Computed values

Within r2SCAN, Cr$_{2}$Ni$_{5}$Ir (Pbam, No. 55) is found to have a first-neighbor distance r(Cr–Ni) of 2.49 Å, a nearest-neighbour spacing d(Ni–Ni) of 2.50 Å and a first-neighbor distance r(Ni–Ir) of 2.54 Å. ZnBe$_{3}$O$_{4}$ (I-42m, No. 121) was studied in r2SCAN shifted to the HSE06 gap, where its ordinary index n$_{o}$ at 589 nm (E ⊥ c) equals 1.77 and its n$_{c}$(589 nm) equals 1.76. Within r2SCAN, Sc$_{5}$Ga$_{2}$Ge$_{2}$ (Cmce, No. 64) is found to have a density of states at the Fermi energy of 0.45 per eV per atom. Ti2Pt9Au (P4/mmm) was studied in r2SCAN, where its ε$_{2}$ at 3 eV excluding the intraband (Drude) term equals 22 and its ε$_{2}$ at 5 eV excluding the intraband (Drude) term equals 5.9.